{"compound": "BiCaLi (100) surface", "space_group": "Pnma, no. 62", "system": "3.8 Å thick layer", "method": "vdW-DF-C09", "E_vac − E_CBM [eV]": 1.14}
{"compound": "S7TeVW3", "space_group": "P3m1, no. 156", "system": "neutral Vac_{W} defect (site 3 of 3), supercell of 36 atoms", "method": "LDA", "N(E) within ~0.4 eV of E_F [states/eV per atom]": 0.291, "spin polarisation of the electronic states near the Fermi level [%]": -11.23, "net magnetic moment of the simulation cell (spin only) [Bohr magnetons]": 2.32, "largest local spin magnetic moment μ_spin [Bohr magnetons]": 0.596}
{"compound": "CaGeIr2Si", "space_group": "P4/nmm, no. 129", "method": "r2SCAN", "cell volume per atom [A^3/atom]": 17.3}
{"compound": "Fe2MnNSn", "space_group": "P4/mmm, no. 123", "system": "Ga_{Sn} defect, 12.5% Ga doping", "method": "r2SCAN", "remark": "doubtful", "N(E) within ~0.4 eV of E_F [states/eV per atom]": 0.652, "spin polarisation of the electronic states near the Fermi level [%]": -49.75}